First-principles data

At the r2SCAN level, an ordered alloy with Si on 1 of 8 Ga sites in GaN (P63mc) (wurtzite, charge-neutral Ga7SiN8 supercell, space group P3m1, uniaxial tension along [0001], other stress components relaxed) shows a true tensile stress (at 1% tensile strain) of 2.96 GPa, a true tensile stress (at 2.5% tensile strain) of 7.42 GPa, a true tensile stress (at 5% tensile strain) of 14.3 GPa, a true tensile stress (at 7.5% tensile strain) of 19.8 GPa, a true tensile stress (at 10% tensile strain) of 23.1 GPa and a true tensile stress (at 11.9% tensile strain) of 23.9 GPa.
At the r²SCAN-D4//ωB97X-D3(BJ) level, the gas-phase dissociative electron attachment e⁻ + ZrCl3(dmae) → ZrCl2(dmae)⁻ + Cl (dmae: 2-dimethylaminoethoxo) (remark: not checked against measurements) shows a thermochemical threshold energy at 0 K of 4.46 eV.
At the r²SCAN+rVV10 level, a shorted capacitor of polar (Pca21) Hf0.5Zr0.5O2 (001) between Ni(001) electrodes (6 cation planes thick, ordered alloy, fcc Ni strained to fit the film, abrupt single-domain model, polarization counted from cubic fluorite, at the interface that the polarization points toward) (remark: not checked against measurements) shows an areal density of contacts from the film's O to the electrode's Ni of 9.5 per nm², a shortest length of contacts from the film's O to the electrode's Ni of 1.98 Å, a mean length of contacts from the film's O to the electrode's Ni of 2.03 Å, an areal density of contacts from the film's Hf to the electrode's Ni of 13.3 per nm², a shortest length of contacts from the film's Hf to the electrode's Ni of 2.54 Å and a mean length of contacts from the film's Hf to the electrode's Ni of 2.86 Å.
At the RPBE//rev-vdW-DF2 level, the Ru(chd)(CO)3* → Ru(cyclo[CH2CHCHCHCHCH])(CO)3* + H* step on Ru(10-15) with 5.9 NH per 100 Å² preadsorbed (1.69 nm² cell, chd: 1,3-cyclohexadiene) (remark: the layer rearranges into a higher form than its reference, and a lower one may exist; an adsorbed state may be short-lived; the search may have missed a lower arrangement of the layer; DFT didn't follow the whole path) shows an activation barrier from the adsorbed reactant of 1.60 eV.